When a Li substitutional on Mg (LiMg) in MgZnSe2 [Pna21, no. 33] is calculated with the study of a defect (r2SCAN+rVV10, against HSE06's band edges, with one trapped carrier's self-interaction removed), the defect formation enthalpy at mid-gap E_F under the growth conditions most favourable to the defect is 0.00 eV.